Computed values

Fe3Co2 [R-3m]; r2SCAN + SOC; orbital contribution to the Co magnetic moment with spins oriented along the c axis 0.063 Bohr magnetons; local orbital moment on Co for spin quantisation along the a axis 0.064 Bohr magnetons
F₆SrZn₂ [P3̄1m]; HSE; calculated band-gap energy 7.13 eV
Be₈O₁₁Rb₆ [P1̄]; r2SCAN shifted to the HSE06 gap; long-wavelength index of refraction 1.60; clamped-ion dielectric permittivity ε(∞) 2.57; index of refraction n for 589 nm light 1.62; long-wavelength Δn 0.022; birefringence at 589 nm 0.024; Abbe's number 52
RbK2ZrF7 [Cm]; r2SCAN shifted to the HSE06 gap; optical absorption edge at 1 μm⁻¹ (direct transitions only) 8.70 eV; calculated onset–gap separation (E_onset − E_gap) 0.27 eV; optical absorption edge at 10 μm⁻¹ (direct transitions only) 9.05 eV; direct absorption coefficient at 589 nm 0.00 per μm; maximum theoretical PV efficiency for a 0.5-micrometer-thick absorber (direct absorption only) 0.0 %